Relaxed structures from a DFT study of Mg on Cu's site next to a vacancy of Cu in Cu2O (Pn-3m)

They can include metastable forms, forms that only their symmetry keeps from distorting, and reference structures, such as a clean host or a free molecule. Many lattices were held, and may come from another functional. Learned potentials proposed many of the starting structures, and made any amorphous part.

A supercell with the defect (78 Cu, 1 Mg and 40 O atoms), relaxed in r2SCAN:
119
Lattice="-8.494 4.247 8.494 8.494 -8.494 4.247 8.494 4.247 8.494" pbc="T T T"
Cu 2.009 0.009 1.829
O 3.09 -0.988 2.984
Cu 2.106 -2.046 4.146
Cu 4.169 0.022 4.097
Cu 0.029 0.009 4.194
Cu -2.043 2.064 4.187
Cu 2.095 2.083 4.199
Cu 6.178 -6.267 4.296
Cu 4.215 -4.227 4.313
O 5.242 1.03 5.216
O -3.086 0.98 5.262
O 1.115 0.994 5.322
O 5.248 -3.148 5.403
Cu 8.519 -6.439 6.183
Cu 6.319 0.002 6.309
Cu -4.111 2.055 6.343
Cu 4.213 2.113 6.305
Cu 6.368 -4.271 6.364
Cu 0.03 -2.128 6.415
Cu -2.066 -0.06 6.4
Cu 0.031 2.047 6.391
Cu 4.169 -2.143 6.52
Cu 2.109 -0.075 6.467
O 7.497 -5.383 7.328
O 7.424 -1.002 7.395
O -5.143 3.144 7.401
O 3.145 3.166 7.386
O -1.06 -1.128 7.526
O -1.059 3.082 7.47
O 3.086 -1.136 7.632
Cu 8.495 -4.278 8.423
Cu 6.483 2.384 8.446
Cu 6.402 -2.097 8.472
Cu 10.592 -2.099 8.478
Cu 0.019 -0.031 8.543
Cu 4.26 0.025 8.49
Cu 8.507 0.057 8.453
Cu 2.133 2.086 8.494
Cu -0.028 4.2 8.521
Cu 4.242 -4.246 8.553
Cu -2.067 2.004 8.598
Cu 2.009 -2.136 8.789
O 5.412 1.181 9.385
O 9.503 -3.178 9.516
O 9.605 1.103 9.511
O 5.405 -3.214 9.55
O 1.111 1.015 9.602
O -3.083 0.937 9.727
O 0.957 -3.163 9.931
Cu 6.429 0.115 10.514
Cu 4.302 2.154 10.518
Cu 2.309 -4.28 10.553
Cu 6.43 -4.308 10.63
Cu 10.556 -4.26 10.582
Cu 4.368 -2.125 10.625
Cu 8.475 -2.078 10.587
Cu 12.652 -2.137 10.638
Cu 10.626 0.036 10.624
Cu -4.227 2.097 10.623
Cu 8.516 2.156 10.565
Cu -2.09 4.22 10.638
Cu 2.098 4.23 10.631
Cu 6.271 4.297 10.602
Cu -2.013 -0.262 10.671
Cu 2.257 0.024 10.657
Cu 0.017 2.066 10.658
O 7.438 -0.964 11.638
O 3.199 3.141 11.647
O 7.433 3.248 11.584
Mg -0.006 -3.185 11.68
O -0.961 -1.434 11.658
O 3.356 -1.023 11.708
O 11.642 -1.039 11.732
O -1.063 3.129 11.715
Cu 4.364 -4.243 12.726
Cu 12.651 -4.233 12.728
Cu 6.434 -2.069 12.726
Cu -0.048 -0.155 12.659
Cu 8.524 0.075 12.718
Cu 2.081 2.092 12.681
Cu 6.423 2.185 12.713
Cu 4.282 4.194 12.713
Cu 2.314 -2.09 12.806
Cu 10.553 -2.109 12.775
Cu 4.384 0.068 12.766
Cu -2.171 2.122 12.798
Cu -0.054 4.241 12.801
Cu 2.015 6.393 12.853
O 0.961 -3.209 13.426
O 0.938 1.043 13.689
O 5.404 -3.16 13.805
O 9.497 -3.193 13.837
O 13.635 -3.133 13.843
O 9.608 1.131 13.785
O 5.403 1.143 13.852
O 0.936 5.336 13.918
Cu 2.021 -0.013 14.749
Cu 4.244 -2.125 14.802
Cu -0.06 2.13 14.806
Cu 8.491 -2.096 14.933
Cu 10.594 0.044 14.903
Cu 6.453 0.062 14.924
Cu 4.273 2.174 14.892
Cu 2.078 4.283 14.92
Cu 12.602 -2.096 14.955
Cu -0.051 6.525 14.956
O 3.084 -1.094 15.805
O 7.495 -0.99 16.029
O 11.576 -1.026 16.043
O 3.196 3.236 15.953
O -0.962 7.807 15.953
Cu 4.107 -0.028 16.902
Cu 2.254 6.344 16.95
Cu 6.364 -2.096 16.997
Cu 6.271 2.068 17
Cu 4.3 4.218 17.084
Cu 8.519 0.063 17.176
O 5.14 1.01 18.012
Cu 6.179 -0.106 19.061
